Simulation summary

1. wurtzite ZnS alloyed with Mg at 33.3% of the cation sites, cell and ions relaxed to zero stress, one Zn$_{32}$Mg$_{16}$S$_{48}$ SQS cell, single ferroelectric domain: r2SCAN+rVV10 (remark: not checked against measurements) piezoelectric constant e33 0.37 C/m², piezoelectric constant e31 -0.21 C/m², piezoelectric constant e15 -0.17 C/m², piezoelectric constant e31,f of a clamped film -0.35 C/m²
2. wurtzite Zn$_{0.67}$Mg$_{0.33}$O alloyed with Sr at 16.7% of the cation sites, cell and ions relaxed to zero stress, one Zn$_{24}$Mg$_{16}$Sr$_{8}$O$_{48}$ SQS cell, single ferroelectric domain: r2SCAN+rVV10 (remark: not checked against measurements) piezoelectric constant e33 1.44 C/m², piezoelectric constant e31 -0.60 C/m², piezoelectric constant e15 -0.56 C/m², piezoelectric constant e31,f of a clamped film -1.43 C/m²